Simulation summary

## EtOH adsorbed on α-cristobalite SiO2(101) with 4.9 Si-CH3 per nm², coverage 0.61 per nm², intact
HSE06-D3//r2SCAN+rVV10 results
remark: not checked against measurements
adsorption energy E_ads (negative = exothermic): -0.40 eV

## acetic acid adsorbed on Si(100)-(2×1), with one OH and one H on each dimer, and every OH on the same side of the row, coverage 0.85 per nm², intact
CCSD(T)-corrected RPA+rSE//r2SCAN+rVV10 results
remark: not checked against measurements; at best metastable, as a reacted form is lower in r2SCAN+rVV10
adsorption energy E_ads (negative = exothermic): -0.73 eV

## hexafluoroacetylacetone (enol) adsorbed on bare α-Al2O3(0001), coverage 0.73 per nm², intact
ωB97M-V//r2SCAN+rVV10 results
remark: not checked against measurements; at best metastable, as a reacted form is lower in r2SCAN+rVV10; a bond of the surface opens
adsorption energy E_ads (negative = exothermic): -1.81 eV

## B2H6 adsorbed on Si0.5Ge0.5(100)-(2×1), with one Cl on each dimer atom, coverage 0.82 per nm², intact
ωB97M-V//r2SCAN+rVV10 results
remark: not checked against measurements; one random arrangement of the alloy
adsorption energy E_ads (negative = exothermic): -0.21 eV

## ZrCl4 adsorbed on bare AlN(10-10), coverage 1.08 per nm², intact
ωB97M-V//r2SCAN+rVV10 results
remark: not checked against measurements
adsorption energy E_ads (negative = exothermic): -5.47 eV

## SiH2(NEt2)2 adsorbed on β-Si3N4(0001) with 6.0 OH and 6.0 NH per nm², coverage 0.67 per nm², intact
HSE06-D3//r2SCAN+rVV10 results
remark: not checked against measurements; the surface is metastable, as it has a lower form
adsorption energy E_ads (negative = exothermic): -0.92 eV

## Al(CH3)3 adsorbed on Al/Ni-terminated NiAl(110) precovered with 3.7 (Cp) per nm², 1.64 nm² cell
r2SCAN+rVV10//rev-vdW-DF2 results
remark: the same calculation in rev-vdW-DF2 missed its lab check on clean surfaces; it may split as it lands
E_ads (negative if bound): -0.76 eV

## adsorbed H₂O₂ on hydroxylated anatase-TiO₂(001), 4.7 terminal OH/nm², coverage 0.78 per nm², intact
ωB97M-V//r2SCAN+rVV10 results
remark: not checked against measurements; the real surface's reconstruction is left out
adsorption energy E_ads (negative = exothermic): -0.71 eV

## AlMe3 adsorbed on bare hexagonal La2O3(0001), coverage 0.83 per nm², intact
RPA@PBEsol//r2SCAN+rVV10 results
remark: not checked against measurements; counts from the monomer, though the vapour can be largely dimers
adsorption energy E_ads (negative = exothermic): -2.28 eV

## MoOCl4 adsorbed on Mo(110) precovered with 8.0 Cl per nm², 1.12 nm² cell
r2SCAN+rVV10//rev-vdW-DF2 results
remark: the same calculation in rev-vdW-DF2 missed its lab check on clean surfaces; the layer rearranges into a higher form than its reference, and a lower one may exist; an adsorbed state may be short-lived
E_ads (negative if bound): -2.03 eV

## tricarbonyl(1,3-cyclohexadiene)ruthenium adsorbed on bare θ-TaN(0001), ending in Ta, coverage 1.12 per nm², intact
r2SCAN+rVV10 results
remark: this method missed its lab check; the surface is metastable, as it has a lower form
adsorption energy E_ads (negative = exothermic): -8.22 eV

## MoF₆ on unpassivated CoSi₂(111), Si-Co-Si trilayer-terminated, coverage 0.91 per nm², intact
rev-vdW-DF2 results
remark: not checked against measurements; partly dissociated, with a bond stretched by over 18%; distant slab atoms move, so it may depend on the cell's size; at best metastable, as a reacted form is lower in r2SCAN+rVV10
adsorption energy E_ads (negative = exothermic): -1.88 eV